In experiments on MgO (Fm-3m), the cohesive energy is 5.2 eV per atom (from formation heats). Calculations on MgO with diffusion Monte Carlo on cohesion (with LDA's fixed nodes) yield an atomisation energy per atom calculated with diffusion QMC of 5.13 eV/atom.
With diffusion Monte Carlo on cohesion (with LDA's fixed nodes), we obtain for vacancy-ordered double perovskite Cl6Rb2Te an atomisation energy per atom calculated with diffusion QMC of 2.76 eV/atom.
In experiments on ZrSe2 (P-3m1), the cohesive energy is 5.09 eV per atom (heats of formation). Calculations on 1T-ZrSe2 [P-3m1] with diffusion Monte Carlo on cohesion (with LDA's fixed nodes) yield an atomisation energy per atom calculated with diffusion QMC of 5.29 eV/atom.
With diffusion Monte Carlo on cohesion (with LDA's fixed nodes), we obtain for As2Ba3O8 [R-3m, #166] an atomisation energy per atom calculated with diffusion QMC of 5.17 eV/atom.
With diffusion Monte Carlo on cohesion (with LDA's fixed nodes), we obtain for cubic ClKO4 an atomisation energy per atom calculated with diffusion QMC of 2.75 eV/atom.
With diffusion Monte Carlo on cohesion (with LDA's fixed nodes), we obtain for BaS3 [P-42_1m, #113] an atomisation energy per atom calculated with diffusion QMC of 4.01 eV/atom.
With diffusion Monte Carlo on cohesion (with LDA's fixed nodes), we obtain for P4S3 [R3m, #160] an atomisation energy per atom calculated with diffusion QMC of 3.28 eV/atom.
Calculations on Ba2ISb [Fm-3m, #225] with diffusion Monte Carlo on cohesion (with LDA's fixed nodes) yield an atomisation energy per atom calculated with diffusion QMC of 3.56 eV/atom.
Calculations on NASICON-type O24P6SrZr4 with diffusion Monte Carlo on cohesion (with LDA's fixed nodes) yield an atomisation energy per atom calculated with diffusion QMC of 6.15 eV/atom.
With diffusion Monte Carlo on cohesion (with LDA's fixed nodes), we obtain for As2Be3 [P4_2/nmc, #137] an atomisation energy per atom calculated with diffusion QMC of 3.29 eV/atom.
Calculations on spinel MgSc2Se4 with diffusion Monte Carlo on cohesion (with LDA's fixed nodes) yield an atomisation energy per atom calculated with diffusion QMC of 4.61 eV/atom.
Calculations on monoclinic Cl6Na2Zr with diffusion Monte Carlo on cohesion (with LDA's fixed nodes) yield an atomisation energy per atom calculated with diffusion QMC of 3.94 eV/atom.
As measured, O2Zr (P21/c) has a cohesive energy of 7.59 eV per atom (atomization enthalpy at 298 K, from measured heats, thermochemical cycle). With diffusion Monte Carlo on cohesion (with LDA's fixed nodes), we obtain for monoclinic O2Zr an atomisation energy per atom calculated with diffusion QMC of 7.71 eV/atom.
With diffusion Monte Carlo on cohesion (with LDA's fixed nodes), we obtain for Ca3O6Te [P2_1/c, #14] an atomisation energy per atom calculated with diffusion QMC of 4.94 eV/atom.
When BaSe (Fm-3m) is measured, the cohesive energy is 191 kcal/mol, or 4.14 eV per atom (298 K). With diffusion Monte Carlo on cohesion (with LDA's fixed nodes), we obtain for BaSe [P6_3/mmc, #194] an atomisation energy per atom calculated with diffusion QMC of 4.48 eV/atom.
Calculations on AgF4Li [C2/m, #12] with diffusion Monte Carlo on cohesion (with LDA's fixed nodes) yield an atomisation energy per atom calculated with diffusion QMC of 3.01 eV/atom.